First-principles data

Compound	Case	Functional	Remark	Vertical defect level above the valence band edge of amorphous HfO<sub>2</sub>, charge state 0 to +1 [eV]	E<sub>rel</sub> (q: 0 → +1, after the vertical transition) [eV]	Total mass-weighted displacement, +1/0 [amu^½ Å]
interstitial H near the interface of amorphous HfO2 on amorphous SiO2	5.5 Å into the amorphous HfO2 from interface 2, bonded to 1 O at charge +2, bonded to 3 Hf at charge -1	HSE06	one site in one model; a metastable level; the glass itself may hold the carrier; the H stays a proton, with its electrons on the stack's own atoms; this method missed its lab check; includes rebonding	4.20	1.06	7.3
an O vacancy near the interface of amorphous HfO2 on amorphous Al2O3	1.7 Å into the amorphous HfO2 from interface 2, at a site bonded to 1 Al + 2 Hf	HSE06	one site in one model; the glass itself may hold the carrier; includes a wider rearrangement of the stack; the carrier is trapped on other atoms nearby; not converged with the cell's size; this method missed its lab check; includes rebonding	1.72	3.12	28.3